KHg4As3 (P4/mmm) by GGA-PBEsol → DOS within ~0.4 eV of E_F 0.340 states/eV per atom
Ti6Sn2O (Fm-3m), neutral O vacancy, 36-atom cell by HSE → DOS within ~0.4 eV of E_F 0.684 states/eV per atom
BaMg3Ga2 (#12) by HSE → DOS within ~0.4 eV of E_F 0.388 states/eV per atom
SrAg4Zn (P3m1) by AM05 → DOS within ~0.4 eV of E_F 0.405 states/eV per atom
Hf5Se4 (#87) by MGGAC → DOS within ~0.4 eV of E_F 0.477 states/eV per atom
AlB2-type MoB2 by r2SCAN+SOC → DOS within ~0.4 eV of E_F 0.482 states/eV per atom
Zr3Zn4Se (#140) by r²SCAN → DOS within ~0.4 eV of E_F 0.475 states/eV per atom
LaYAgCu (#216), Gd at the Y position, 1/8 substitution by mBEEF → DOS within ~0.4 eV of E_F 0.738 states/eV per atom, spin polarization ratio near the Fermi energy 1.55 %, total spin magnetic moment of the cell 7.243 Bohr magnetons, highest spin moment of any atom 7.011 Bohr magnetons
CdPbAsSb (I212121) by AM05 → DOS within ~0.4 eV of E_F 0.188 states/eV per atom
Nb2AlC MAX phase (P63/mmc), Fe substituting for Al, 25% Fe by HSE → DOS within ~0.4 eV of E_F 0.313 states/eV per atom, spin polarization ratio near the Fermi energy 1.89 %, total spin magnetic moment of the cell 2.008 Bohr magnetons, highest spin moment of any atom 3.072 Bohr magnetons
Hf3Cu2Zn3 (#189) by r2SCAN+SOC → DOS within ~0.4 eV of E_F 0.738 states/eV per atom
BaPt2As2 (#139), neutral As vacancy defect (4-fold site), 30-site supercell by GGA-PBEsol → DOS within ~0.4 eV of E_F 0.456 states/eV per atom
Sn2Si5 (P1) by HSE → DOS within ~0.4 eV of E_F 0.043 states/eV per atom
Sn2Si6C7Ge (#8), B at the C position (site 2 of 7), 1/14 substitution by r²SCAN → DOS within ~0.4 eV of E_F 0.026 states/eV per atom
RuIr (Cm), Pt substituting for Ru (site 5 of 5), 1 in 15 by r²SCAN → DOS within ~0.4 eV of E_F 0.937 states/eV per atom
Ca2Ir4InGe3 (#21) by r2SCAN+rVV10 → DOS within ~0.4 eV of E_F 0.397 states/eV per atom
YbAgBi (#186), As at the Bi position, 1/12 substitution by HSE (remark: doubtful) → DOS within ~0.4 eV of E_F 0.053 states/eV per atom
TaNb2CN2 (P3m1), Se substituting for C (site 1 of 2), 1 in 8 by optB88-vdW → DOS within ~0.4 eV of E_F 0.323 states/eV per atom
V6FeIr (#200), neutral antisite Ir on the Fe sublattice, 32-site supercell by r²SCAN → DOS within ~0.4 eV of E_F 0.689 states/eV per atom
Y3Sb (#1), neutral interstitial H atom, 32-site supercell by GGA-PBEsol → DOS within ~0.4 eV of E_F 1.292 states/eV per atom
ScPt2Zn (#119), neutral antisite Sc on the Pt sublattice (site 2 of 2), 36-site supercell by HSE → DOS within ~0.4 eV of E_F 0.259 states/eV per atom
In7As2Sb5 (#12), neutral antisite Sb on the As sublattice, 42-site supercell by HSE → DOS within ~0.4 eV of E_F 0.476 states/eV per atom
Ti2SiMoC4 (#156), Pb at the Si position (site 1 of 2), 1/6 substitution by r²SCAN → DOS within ~0.4 eV of E_F 0.362 states/eV per atom
Ca3Cu2O5 (#71), F at the O position (site 3 of 3), F doping level: 20% by PBEsol+U → DOS within ~0.4 eV of E_F 0.136 states/eV per atom
A15 Nb3Ir, Li at the Ir position, 1/8 substitution by vdW-DF2 → DOS within ~0.4 eV of E_F 0.863 states/eV per atom
Ga3Al3N5As (#156) by GGA-PBEsol → DOS within ~0.4 eV of E_F 0.150 states/eV per atom
Pt2AuAg3 (#164) by GGA-PBEsol → DOS within ~0.4 eV of E_F 0.385 states/eV per atom
Al8N2P4SbAs (#38) by GGA-PBEsol → DOS within ~0.4 eV of E_F 0.076 states/eV per atom, mixing enthalpy with respect to Pmm2 Al4NP2As and Pmm2 Al4NP2Sb 6.767 meV atom⁻¹
PtCoO2 (#166), Ag at the Pt position, Ag doping level: 14.3% by GGA-PBEsol → DOS within ~0.4 eV of E_F 0.261 states/eV per atom
hexagonal Nb5Si3, Mn at the Si position, 1/12 substitution by HSE → DOS within ~0.4 eV of E_F 0.517 states/eV per atom
ordered ScSe0.5S0.5 (#160), neutral interstitial C atom, 52-site supercell by GGA-PBEsol (remark: doubtful: the average over energy may be far from the value at the Fermi level itself, and can even change the other way) → DOS within ~0.4 eV of E_F 0.319 states/eV per atom
IrCo6Ni (#187), neutral Co vacancy defect (site 2 of 2), 24-site supercell by r2SCAN+rVV10 → DOS within ~0.4 eV of E_F 0.828 states/eV per atom, spin polarization ratio near the Fermi energy -58.39 %, total spin magnetic moment of the cell 35.44 Bohr magnetons, highest spin moment of any atom 1.989 Bohr magnetons